Computed values

amorphous oxide of Ga and Zn in the atomic ratio 2:1, O atom (bonded to 3 Ga; 2.59 Å from the defect) at an O vacancy (charge 0; the missing O was bonded to 3 Ga; nearest metals Ga at 1.4 Å, Ga at 1.5 Å, Ga at 2.8 Å, Ga at 3.4 Å and Ga at 3.6 Å) by HSE06 on r2SCAN geometries (remark: such values missed their lab check; a learned potential made the glass; includes a lasting rearrangement of the glass) → quadrupole coupling C_Q of ¹⁷O 6.74 MHz
In-Ga-Zn oxide (amorphous, 1:3:2 metal atomic ratio), O atom (bonded to 1 In, 1 Ga and 1 Zn; 2.77 Å from the defect) at an O vacancy with one H 3.9 Å away (charge -1; as H on metal; the missing O was bonded to 1 Ga and 3 Zn; the metals nearest to the vacant site are Ga at 1.6 Å, Zn at 1.6 Å, Ga at 2.0 Å, Ga at 3.2 Å and Ga at 3.3 Å) by LAK on r2SCAN geometries (remark: such values missed their lab check; a learned potential made the glass; it may ionize in a larger cell; metals trap two of the electrons, and in HSE06 such forms are almost never as stable as charge +1) → quadrupole coupling C_Q of ¹⁷O 3.63 MHz
amorphous Ga-Zn oxide (Ga:Zn = 1:5), O atom (bonded to 4 Zn; 2.98 Å from the defect) at an O vacancy (charge 0; the missing O was bonded to 4 Zn; nearest metals Zn at 1.5 Å, Zn at 1.5 Å, Zn at 1.9 Å, Zn at 2.4 Å and Zn at 3.4 Å) by HSE06 on r2SCAN geometries (remark: such values missed their lab check; a learned potential made the glass) → quadrupole coupling C_Q of ¹⁷O -1.88 MHz
In-Ga-Zn oxide (amorphous, 1:1:2 metal atomic ratio), O atom (bonded to 1 Ga and 3 Zn; 2.98 Å from the defect) at an O vacancy (charge 0; the missing O was bonded to 1 Ga and 3 Zn; nearest metals Ga at 1.4 Å, Zn at 1.7 Å, Zn at 1.7 Å, Zn at 2.3 Å and Zn at 3.3 Å) by HSE06 on r2SCAN geometries (remark: such values missed their lab check; a learned potential made the glass) → quadrupole coupling C_Q of ¹⁷O -2.59 MHz
amorphous oxide of In and Zn in the atomic ratio 1:2, O atom (bonded to 1 In and 3 Zn at 1.92 to 2.10 Å), quenched sample no. 4, free of defects by HSE06 on r2SCAN geometries (remark: such values missed their lab check; a learned potential made the glass) → quadrupole coupling C_Q of ¹⁷O 2.35 MHz
In-Ga-Zn oxide (amorphous, 2:3:1 metal atomic ratio), O atom (bonded to 2 In, 1 Ga and 1 Zn at 1.97 to 2.21 Å), quenched sample no. 3, free of defects by HSE06 on r2SCAN geometries (remark: such values missed their lab check; a learned potential made the glass; the sign means little, as η is near 1) → quadrupole coupling C_Q of ¹⁷O -1.89 MHz
amorphous oxide of In and Ga in the atomic ratio 2:1, O atom (bonded to 1 In and 2 Ga at 1.83 to 2.15 Å), quenched sample no. 8, free of defects by HSE06 on r2SCAN geometries (remark: such values missed their lab check; a learned potential made the glass) → quadrupole coupling C_Q of ¹⁷O 5.56 MHz
amorphous Ga-Zn oxide (Ga:Zn = 1:1), O atom (bonded to 3 Ga and 1 Zn at 1.91 to 2.04 Å), defect-free, quenched sample 3 by HSE06 on r2SCAN geometries (remark: such values missed their lab check; a learned potential made the glass) → quadrupole coupling C_Q of ¹⁷O 1.19 MHz